First-principles data

r2SCAN+U run on copper metavanadate (#2) (remark: the magnetic order is undecided) finished: lead of parallel spins over the best other order = -0.4 meV per magnetic atom
r2SCAN run on Y3RuO6 (R-3) (remark: the magnetic order is undecided) finished: lead of parallel spins over the best other order = -1 meV per magnetic atom